With optB88-vdW//rev-vdW-DF2, we obtain for CHCHCHCCHCH* + O* → CHCHCCHCCH* + OH* on Rh(100) (remark: the same calculation in rev-vdW-DF2 missed its lab check) an activation barrier from the separately adsorbed reactants of 1.64 eV.
Calculations on the reaction Ru(EtCp)2* + H* → Ru(EtCp)* + EtCpH* on Al/Ru-terminated RuAl(110) (EtCpH: 1-ethylcyclopentadiene) with rev-vdW-DF2 (remark: this method missed its lab check; the path may rise further; only an estimate, as no saddle converged) yield an activation barrier from the separately adsorbed reactants of 2.03 eV.
With rev-vdW-DF2, we obtain for the elementary step MoBr4(ads) + H(ads) → MoBr3(ads) + HBr(ads) on the Si-terminated (110) surface of Mo5Si3 (remark: this method missed its lab check; the path's real top is probably higher; only an estimate, as no saddle converged) an activation barrier from the separately adsorbed reactants of 2.68 eV.
With RPBE//rev-vdW-DF2, we obtain for the reaction Ni(tmeda)Cl* + Al(C2H5)3Cl* → Ni(tmeda)(C2H5)Cl* + Al(C2H5)2Cl* on Al-terminated NiAl(100) (tmeda: tetramethylethylenediamine) (remark: close to its periodic image, so may depend on the cell's size; a much lower path may exist; only an estimate, as no saddle converged; further bonds break past the saddle) an activation barrier from the separately adsorbed reactants of 3.24 eV.
With r²SCAN+rVV10//rev-vdW-DF2, we obtain for the reaction Ir(MeCp)(chd)* + H* → Ir(chd)* + MeCpH* on Ir(211) precovered with 5.5 H per nm² (1.82 nm² cell, MeCpH: 1-methylcyclopentadiene, chd: 1,3-cyclohexadiene) (remark: the same calculation in rev-vdW-DF2 missed its lab check on clean surfaces' barriers; an adsorbate's ring lies on the surface, and has nearly left its metal; the barrier may be too low, as DFT didn't follow the whole path; a lower path may have been missed) an activation barrier from the separately adsorbed reactants of 0.67 eV.
Calculations on the reaction Cu(hfac)2* + H* → Cu(hfac)* + Hhfac* on Al/Cu-terminated θ-CuAl2(101) (Hhfac: hexafluoroacetylacetone (enol), hfac: hexafluoroacetylacetonate) with rev-vdW-DF2 (remark: this method missed its lab check; a bond is so stretched that an adsorbate may be little more than its pieces; the barrier may be far too high, as the path may not begin at the reactant's lowest pose; only an estimate, as no saddle converged) yield an activation barrier from the separately adsorbed reactants of 1.36 eV.
Calculations on the reaction HI* + O* → OH* + I* on Mo/Si-terminated tetragonal MoSi2(110) with rev-vdW-DF2 (remark: this method missed its lab check; the top lies below the separated reactants or products) yield an activation barrier from the separately adsorbed reactants of -0.04 eV.
With RPBE//rev-vdW-DF2, we obtain for the reaction Ru(C2H5)Cp(CO)2* + H* → Ru(C2H5)(CO)2* + CpH* on Ru(10-15) precovered with 11.8 H per nm² (cell cross-section 1.69 nm^2) (remark: only an estimate, as no saddle converged) an activation barrier from the separately adsorbed reactants of 2.28 eV.
With RPBE//rev-vdW-DF2, we obtain for the surface reaction NH2* + O* → NH* + OH* on an Al/Cu-terminated η2-CuAl(001) slab in the b < c < a axis setting an activation barrier from the separately adsorbed reactants of 1.14 eV.
Calculations on the step MoF5* + Si* → MoF4* + SiF* on Mo(110) with a preadsorbed Si coverage of 10.7 nm⁻² (cell cross-section 1.12 nm^2) with rev-vdW-DF2 (remark: this method missed its lab check on clean surfaces' barriers; a ligand has nearly left the adsorbed molecule; an adsorbed state may be short-lived; the surface itself rearranges; the path may rise further; only an estimate, as no saddle converged) yield an activation barrier from the separately adsorbed reactants of 1.10 eV.
Calculations on the reaction HfCpCl3* + H* → HfCpCl2* + HCl* on Si-terminated HfSi(210) (axes b < c < a) with r²SCAN+rVV10//rev-vdW-DF2 (remark: the same calculation in rev-vdW-DF2 missed its lab check; a reactant or product has no intact minimum) yield an activation barrier from the separately adsorbed reactants of 2.08 eV.
With optB88-vdW//rev-vdW-DF2, we obtain for the reaction Co(tmeda)(C2H5)Cl* + H* → Co(tmeda)Cl* + C2H6* on Co(0001) (tmeda: tetramethylethylenediamine) (remark: the same calculation in rev-vdW-DF2 missed its lab check; the barrier may be far too high, as the path may not begin at the reactant's lowest pose; further bonds break past the saddle) an activation barrier from the separately adsorbed reactants of 1.10 eV.